DFT results

Formula, Symmetry, System, Theory, Result
ordered Sn0.25Ge0.625Si0.125, P3m1, +1.12% [11-20]/[1-100] shear strain, SevenNet-l3i5 (machine-learned potential), energy difference ΔE with respect to the unstrained lattice 0.226 meV atom⁻¹; shear stress σs 0.247 GPa
ordered In0.5Ga0.5Bi, R3m, "(0001) biaxial strain, ε = +1.6%", PET-MAD-S 1.6 (machine-learned potential), energy difference ΔE with respect to the unstrained lattice 4.294 meV atom⁻¹; mean in-plane stress (negative in compression) 1.191 GPa